Calculated properties

[r2SCAN meta-GGA] monoclinic LaPtAuSn2 (P21/m), (0 0 1) surface: work function = 4.40 eV
[r2SCAN meta-GGA] trigonal V2W (P-3m1), (11-20) surface: work function = 4.81 eV
[r2SCAN meta-GGA] tetragonal Mn9Cu2Al5 (P4mm): density = 5.87 g/cm³, energy above competing phases = 27 meV/atom, cohesive energy = 3.65 eV/atom, states at Fermi level = 0.50 per eV per atom
[r²SCAN+rVV10] monoclinic Na3CuSc2In2S8 (P2/m): density = 3.72 g/cm³, energy above competing phases = 13 meV/atom, cohesive energy = 4.31 eV/atom
[an optimally tuned hybrid (PBE-based)] monoclinic LiSr3AlSb2Se2 (P2/m): tuned share of exact exchange at short range = 30.2 %, spread of the Wannier function that it's tuned on = 3.94 Å²
[r2SCAN meta-GGA] monoclinic Ca2Ge3 (P21/m): net moment = 0.00 μB/atom
[r2SCAN meta-GGA] Hf5Sn4 (P63/mcm), (10-12) surface: surface energy = 1.47 J/m2
[G₀W₀@r²SCAN (with r²SCAN's spin-orbit coupling added)] monoclinic NbSb3O8 (Pc): computed least direct gap by G0W0 with spin-orbit coupling = 3.91 eV, computed excess of the least direct gap over the band gap by G0W0 with spin-orbit coupling = 0.27 eV
[r2SCAN meta-GGA] rhombohedral Sc3InO6 (R3): density = 4.80 g/cm³, energy above competing phases = 44 meV/atom, cohesive energy = 6.46 eV/atom
[r2SCAN meta-GGA] orthorhombic TaNiPd4Au4 (Amm2): computed band gap = 0.00 eV
[r2SCAN meta-GGA] triclinic Mg2HfSn3I14 (P1), (1 0 0) surface: surface energy = 0.12 J/m2
[HSE06 hybrid DFT] tetragonal ZnGeN2 (I-42d): computed band gap = 3.00 eV; vs experiment: ZnGeN2 (Pna21): band gap = 3.3 eV (approximate value)
[HSE06 hybrid DFT] Hg3O2F2 (P42/mbc): computed least direct gap = 2.71 eV
[r2SCAN meta-GGA] LuZrF7 (P21): density = 4.91 g/cm³, energy above competing phases = 18 meV/atom, cohesive energy = 5.98 eV/atom
[r²SCAN+rVV10] Li3ZnGa2AlS7 (P1): net moment = 0.00 μB/atom
[r2SCAN meta-GGA] hexagonal KCaY(PO4)2 (P64): density = 3.40 g/cm³, energy above competing phases = -3 meV/atom, cohesive energy = 5.90 eV/atom